Computed values

compound & symmetry & case & functional & remark & result \\
\hline
Co3Fe & Pmm2 & - & DFT (PBE) & - & N(E) within ~0.4 eV of EF 1.212 states/eV per atom; spin polarization near EF -51.33 %; maximum local spin moment 2.488 μB \\
AlInGa2N2As2 & Pmm2 & 2 + 2 superlattice & DFT (PBE) & - & N(E) within ~0.4 eV of EF 0.139 states/eV per atom \\
MoTaS4 & Cm & - & r2SCAN meta-GGA & - & N(E) within ~0.4 eV of EF 0.433 states/eV per atom \\
CoFeSb2PS & Pm & (2+2) SL & DFT (PBEsol) & - & N(E) within ~0.4 eV of EF 0.417 states/eV per atom; spin polarization near EF -18.30 %; maximum local spin moment 0.804 μB \\
Sn2PdNiCu2Ag2 & Pm & (3+3) SL & DFT (PBEsol) & - & N(E) within ~0.4 eV of EF 0.406 states/eV per atom \\
Fe2SbTe & P-6m2 & - & r2SCAN meta-GGA & - & N(E) within ~0.4 eV of EF 0.868 states/eV per atom; spin polarization near EF -38.71 %; maximum local spin moment 1.949 μB \\
D0a Ni3Mo & - & - & DFT (PBEsol) & - & N(E) within ~0.4 eV of EF 0.844 states/eV per atom \\
ZrTaSi2 & Pmn21 & - & DFT (PBEsol) & - & N(E) within ~0.4 eV of EF 0.433 states/eV per atom \\
MnSTe & P2/m & - & rev-vdW-DF2 & - & N(E) within ~0.4 eV of EF 0.540 states/eV per atom; spin polarization near EF -24.17 %; maximum local spin moment 2.794 μB \\
TaNbSe2Te2 & P3m1 & - & r2SCAN+D3(BJ) & doubtful: the average over energy may be far from the value at the Fermi level itself, and can even change the other way & N(E) within ~0.4 eV of EF 0.689 states/eV per atom \\
ZrHfSeTe3 & P3m1 & (1+1) SL & r2SCAN meta-GGA & - & N(E) within ~0.4 eV of EF 0.227 states/eV per atom \\
WHfN2 & P-6m2 & - & DFT-LDA & - & N(E) within ~0.4 eV of EF 0.322 states/eV per atom \\